Simulation summary

We ran r2SCAN-D4/SMD//B3LYP-D4 on the aqueous cleavage of the Ge-Ge bond of GeH-Ge at a corner of a ten-atom cage cut from germanium and capped with H, as on a (111) face (a cluster model of germanium) by HF2⁻ (3 further explicit waters, etchant at 1 mol/L, direct path with no adduct) (remark: this method missed its lab check; rough, as its top isn't a saddle; ωB97M-V's barriers for Ge and SiGe are far above those from measured etch rates) and found that its free energy of activation ΔG_act (25 °C, max. rise from reactants or any prior minimum) is 150.2 kJ mol⁻¹ and its per-bond log10 TST rate (rate in s⁻¹) for 1 M etchant at T = 25 °C is -13.5.
When the wet acid-etch step hydrolysing the Zr-O bond of ZrF3-OSi(OH)3, a cluster model of Zr silicate, with H3O⁺ in water (3 further explicit waters, etchant at 1 mol/L, hydrolysis) is calculated with ωB97M-V/SMD//B3LYP-D4 (remark: this method missed its lab check; includes the metal's uptake of water; the metal may hold too few waters; forms with a further bridge, which can be much lower, were left out), the G_rel of the reactant complex (RC) at 25 °C, with the infinitely separated reactants set to zero is -42.4 kJ mol⁻¹, the transition-state Gibbs energy with respect to the separated reactants (Zr–O scission, 25 °C) is -37.8 kJ mol⁻¹ and the G_rel of the product complex (25 °C, reference: infinitely separated reactants) is -50.6 kJ mol⁻¹.
We ran harmonic transition-state theory on r2SCAN+rVV10//rev-vdW-DF2 on the reaction Cu(P(CH3)3)(acac)* → Cu(acac)* + P(CH3)3* on Al-terminated θ-CuAl2(001) precovered with 1.6 acac per nm² (1.83 nm² cell, acac: acetylacetonate) (remark: the same calculation in rev-vdW-DF2 missed its lab check on clean surfaces' barriers; the surface itself rearranges; an adsorbed state may be short-lived; it may split as it lands; the saddle has no imaginary mode on a rigid slab; may be too fast, as any rise to the separated fragments isn't counted) and found that its log10 of the forward rate constant in s⁻¹ at 200 °C is 3.7, its log10 of the forward rate constant in s⁻¹ at 300 °C is 5.3 and its log10 of the forward rate constant in s⁻¹ at 400 °C is 6.3.
When an ordered monolayer of the phosphonic acid C6H2F5O3P (R-PO(OH)2 → RPO3H* + H*, R = pentafluorophenyl, H* on a surface anion) on bare monoclinic HfO2(001) (1.9 molecules per nm², 1 per cell) is calculated with rev-vdW-DF2 (remark: this kind of calculation missed its lab check; such changes were mostly too negative; the surface may rebuild to a lower form; protons moved, so the layer isn't quite the equation's product; includes a rearrangement of the surface; the reference surface relaxed to a lower form), the work function shift relative to the uncoated surface, from the vacuum potential step in the absence of band bending is -1.20 eV.
We ran rev-vdW-DF2//r2SCAN+rVV10 on the reaction O-AlMe2* + iPrOH → O-AlMe(OiPr)* + CH4 (co-reactant's ligand exchange; following O-H* + AlMe3 → O-AlMe2* + CH4; the grafted Al is bonded to one O and one OH of the surface) on α-cristobalite SiO2(101) with 4.9 single silanols per nm² (1.63 nm² cell) (remark: not checked against measurements) and found that its energy of adsorption of the unreacted species (exothermic taken as negative) is -1.08 eV, its ΔE from infinitely separated reactants to infinitely separated products is -1.12 eV, its ΔE_rxn (separated reactants → separated products, best site found) is -2.00 eV, its energy change on going from infinitely separated reactants to surface-bound products, before any desorb is -1.36 eV and its E_des of the gas-phase product is 0.23 eV.
When SnO (space group P4/nmm) (litharge structure, in tension along [001], other stresses relaxed) is calculated with r2SCAN+rVV10 (remark: not checked against measurements), the engineering strain at the peak of the tensile stress–strain curve is 13.8 %.
When the first transition structure for hydrolytic scission of the Si-O bond of SiF3-OSiH3, a molecular model of SiO2, in water (4 further explicit waters, in pure water, associative path; at this point: Si-O forms) is calculated with B3LYP-D4/C-PCM, the Si–O_LG distance (LG: leaving group) is 1.596 Å, the magnitude of the imaginary vibrational frequency is 129 cm-1, the d(Si–O) of the forming bond is 2.270 Å and the forming bond–leaving group bond angle is 87 deg.
When interstitial O near the interface of amorphous SiO2 on amorphous InGaZnO4 (4.7 Å into the amorphous InGaZnO4 from interface 1, bonded to 1 In + 1 O + 1 Zn at charge +2, bonded to 1 Ga + 1 In + 1 Zn at charge -2, Fermi level at the VBM of amorphous InGaZnO4, against O2 molecules) is calculated with DFT-r2SCAN (remark: one site in one model; not checked against measurements), the formation energy, charge state 0 is 0.88 eV.
We ran DD-r2SCAN on a Pb substitutional on Zn in zinc blende ZnS (net spin 1 μB at charge +1 and 0 μB at charge 0) (remark: from an extrapolated curve; such barriers missed their lab check, and real ones can be far lower) and found that its electron capture barrier Eb (classical, CCD, initial charge state q = +1) is 2.00 eV.
We ran rev-vdW-DF2 on the surface reaction RuCl4(ads) + Al(ads) → RuCl3(ads) + AlCl(ads) on Ru(0001) bearing 13.8 preadsorbed Al per nm² (1.02 nm² cell) (remark: the surface itself rearranges; the barrier may be too low, as DFT didn't follow the whole path) and found that its TS Ru···Cl distance (bond cleavage) is 2.76 Å, its d(Cl–Al) at the transition state for the incipient bond is 2.45 Å, its imaginary frequency of the transition state (magnitude, rigid slab) is 162 cm-1 and its ΔE_ZPE‡ for the forward reaction is -0.03 eV.
We ran r2SCAN+rVV10 on a 3-atom Pt cluster on β-Si3N4(10-10) with 4.5 NH2 and 4.5 NH per nm² (lowest heaped or upright form) (remark: may include a change of the surface itself) and found that its min. d(Pt–Pt), intracluster is 2.42 Å, its shortest adsorbate–N(surface) distance is 2.15 Å, its cluster net charge from Bader analysis is -0.39 e, its sum of the Hirshfeld spin moments of the cluster atoms is 0.0 μB and its cluster adhesion energy referenced to the unrelaxed gas-phase cluster in its supported shape (positive means bound) is 4.45 eV.
We ran r2SCAN+rVV10 on the clean Nb(110) surface after uptake of 13.0 N atoms/nm² (0.92 nm² cell) (remark: a rebuilt layer, which a real surface needn't reach) and found that its mean QTAIM charge of added nitrogen bonded to 6 neighbouring Nb, with at least one such neighbour more than 0.6 Å above it is -1.74 e and its avg. N-Nb bond length (added N bonded to 6 Nb, ≥1 of them over 0.6 Å above it) is 2.163 Å.
When an O atom (bonded to 3 In and 1 Ga at 1.88 to 2.39 Å) in amorphous mixed oxide of indium, gallium and zinc in the atomic proportions 1:2:1 (defect-free, quenched sample 8) is calculated with LAK on r2SCAN geometries (remark: such values missed their lab check; a learned potential made the glass), the ¹⁷O quadrupolar coupling constant C_Q is -2.24 MHz.
We ran DFT-HSE06 on N at an interstitial site next to a substitutional Bi impurity in diamond cubic silicon (space group Fd-3m, No. 227) (in its lowest form at each charge) and found that its lowest eigenvalue of the elastic dipole tensor in charge state +1, with the Fermi level at the VBM (positive for lattice expansion) is 5.5 eV, its intermediate principal value of the force dipole tensor (elastic dipole, positive for dilation of the crystal) in the +1 charge state, EF at the valence band top is 13.1 eV and its largest principal value of the elastic dipole tensor in charge state +1 with the Fermi level at the VBM (positive for lattice expansion) is 21.7 eV.
When tetragonal (P42/nmc) ZrO2 with La on 6.25% of the cation sites and compensating vacancies on 1.56% of the O sites (clamped to the polar phase's (111) plane at 0% biaxial strain, in its own lowest orientation, one quasi-random Zr30La2O63 cell) is calculated with DFT-r2SCAN (remark: the same calculation in r2SCAN+rVV10 missed its lab check), the total energy relative to the ferroelectric orthorhombic (Pca2_1) film is 4.5 meV per formula unit.
We ran DFT-PBEsol on O diffusion in bulk Al (remark: the same calculation in r2SCAN missed its lab check) and found that its interstitial O hop barrier is 1.04 eV.
We ran r2SCAN+rVV10 on Sr-Hf co-doped h-BN-like AlN (12.5% Sr, 12.5% Hf of cation sites), constrained to be planar (stress-free, one quasi-random Al36Sr6Hf6N48 cell) and found that its average effective coordination number of Al is 4.4, its average bond distance of Al to its bonded neighbors is 1.971 Å, its average effective coordination number of Hf is 4.7, its average bond distance of Hf to its bonded neighbors is 2.099 Å, its average effective coordination number of Sr is 4.8 and its average bond distance of Sr to its bonded neighbors is 2.404 Å.
We ran DFT-r2SCAN on a Ti substitutional on Hf next to a B substitutional on Si in HfSiO4 (hafnium silicate) (space group I41/amd, No. 141) (charge -1, C2v symmetry, local vibrational mode: the 3rd highest of 4, in a phonon gap) and found that its polar angle θ of the displacement relative to c (defect B) is 89 deg.
When the reaction O-H* + SiMe3(NHSiMe3) → O-SiMe3* + SiMe3(NH2) (first ligand exchange) on amorphous InGaZnO4 with 6.9 OH per nm² (1.16 nm² cell) is calculated with rev-vdW-DF2//r2SCAN+rVV10 (remark: not checked against measurements; one patch of a glass that a learned potential made), the energy of adsorption of the unreacted species (exothermic taken as negative) is -1.21 eV, the ΔE from infinitely separated reactants to infinitely separated products is -0.68 eV, the ΔE_rxn (separated reactants → separated products, best site found) is -0.77 eV, the energy change on going from infinitely separated reactants to surface-bound products, before any desorb is -1.71 eV and the E_des of the gas-phase product is 1.04 eV.
We ran PBEsol on r2SCAN geometries on Co diffusion via vacancies in HfC (hafnium carbide) (space group Fm-3m, No. 225) (on Hf's site, paired with a vacancy of Hf) (remark: the same calculation in r2SCAN missed its lab check; a lower path may be missing) and found that its Q at fixed vacancy concentration is 2.28 eV.
We ran optB88-vdW//rev-vdW-DF2 on NH3* on Mo(110) at an EtCp precoverage of 2.3 nm⁻² (1.75 nm² cell) (remark: the same calculation in rev-vdW-DF2 missed its lab check on clean surfaces) and found that its surface binding energy of the adsorbate, Eb (negative if bound) is -0.58 eV.
When a Hg substitutional on Al in α-alumina (space group R-3c, No. 167) (net spin 0 μB at charge -1 and 1 μB at charge -2) is calculated with HISS + one-dimensional multiphonon theory with HSE06 coupling (remark: such values missed their lab check badly, and real capture can be far faster), the electron-capture cross section of the -1 charge state at 300 K, direct multiphonon process is 1.5e-15 cm².
We ran DFT-HSE06 on H at an interstitial site next to an Y substitutional on Hf in ordered Hf0.5Zr0.5O2 (space group Pc, No. 7) (polar orthorhombic phase, Hf and Zr in alternate (001) planes, charge -1, spin 1/2, about C1 symmetry, nucleus: Zr with 7 O at 2.03 to 2.30 Å, 3.55 Å from the atom with the most spin) (remark: this charge is never the stable one) and found that its site spin magnetisation (Voronoi-cell integration) is 0.009 electrons, its integrated s spin density inside the atomic PAW sphere is 0.002 electrons and its d-projected spin magnetization within the atom's PAW sphere is 0.007 electrons.
We ran HSE06 on r2SCAN geometries on InAlP2 (space group P-4m2) with 12.5% of the Al atoms replaced by Zn (1.4×10²¹ cm⁻³) (ordered alloy, periodic array of neutral dopants, at the undoped r2SCAN lattice, no spin-orbit coupling) (remark: this method missed its lab check) and found that its optical (conductivity) effective mass of holes is 0.643 m₀ and its plasma energy Ep without background dielectric screening is 1.71 eV.
When the first intermediate in the aqueous cleavage of the B-O bond of BF2-OSi(OH)3 (a cluster model of borosilicate glass) by HF with HCl (3 further explicit waters, etchant at 1 mol/L, its parts already together, associative path; at this point: adduct) is calculated with B3LYP-D4/C-PCM, the B–O_LG distance (LG: leaving group) is 1.468 Å.
When gaseous c-C4HF7 (name: heptafluorocyclobutane) is calculated with G0W0@ωB97X-D3(BJ)//ωB97X-D3(BJ) (remark: not checked against measurements), the binding energy of occupied level 18, counted from the highest, with levels of like energy grouped is 38.8 eV and the binding energy of occupied level 19, counted from the highest, with levels of like energy grouped is 40.5 eV.
We ran DD-PBE0 on HSE06 geometries on a substitutional Si impurity next to a substitutional S impurity in diamond-cubic germanium (at the measured lattice, charge +1, spin 1/2, about Cs symmetry, nucleus: Ge with 3 Ge at 2.42 Å, with the most spin) (remark: the isotropic part lacks core polarization) and found that its a_iso(⁷³Ge) is -124 MHz and its uniaxial part (A∥ − A_iso)/2 of the Ge-73 hyperfine tensor is -20.3 MHz.
When Li on Zr's site in monoclinic ZrO2 (space group P21/c) (charge -2, spin 1/2, about C1 symmetry, nucleus: O with 2 Zr at 1.96 to 1.99 Å and 1 Li at 2.15 Å, 2.82 Å from the atom with the most spin) is calculated with r2SCAN on HSE06 geometries (remark: this charge is never the stable one), the oxygen-17 quadrupole coupling constant (QCC) is 1.25 MHz and the site spin magnetisation (Voronoi-cell integration) is 0.029 electrons.
When a shorted capacitor of polar (Pca21) HfO2 (001) between W(110) electrodes (8 cation planes thick, bcc W strained to fit the film, abrupt single-domain model, polarization counted from cubic fluorite, with 1/2 O added and 1/2 H added for each outermost cation at its top interface, polarized away from the top interface) is calculated with r2SCAN+rVV10 (remark: not checked against measurements; includes any change in the interface's reconstruction), the interface hydroxylation energy per OH relative to the stoichiometric interface, from O2 and H2 at 0 K, uncorrected is -4.72 eV per OH added.
We ran rev-vdW-DF2 on surface reaction SiH3N(CH3)2* → N(CH3)2* + SiH3* over Si-terminated tetragonal MoSi2(112) pre-covered by 2.4 adsorbed (CH3)3CN per square nanometre (1.65 nm² cell) (remark: this method missed its lab check on clean surfaces' barriers; DFT didn't follow the whole path) and found that its activation energy from the adsorbed reactant is 1.24 eV and its apparent activation energy relative to the gas-phase reactant is 0.86 eV.
When a Zn substitutional on Al next to a Hf substitutional on Al in wurtzite aluminum nitride (charge -1, spin 1/2, about Cs symmetry, nucleus: Hf with 5 N at 2.04 to 2.90 Å, part of the defect and with the most spin) is calculated with r2SCAN on HSE06 geometries, the site spin magnetisation (Voronoi-cell integration) is 0.313 electrons.
When a C atom (bonded to 3 H and O; one of 4 alike) of intact adsorbed Ge(OMe)4 on bare Cu(111) (coverage 1.14 per nm²) is calculated with PBEsol ΔSCF on r2SCAN+rVV10 geometries (remark: its lab check passed, but had no case like this; at best metastable, as a reacted form is lower; the hole is probably overscreened in this small cell; a charge-transfer final state, so the main line may lie higher), the C 1s core-level binding energy (CLBE, Fermi-level reference, aligned to one measured peak) is 286.07 eV.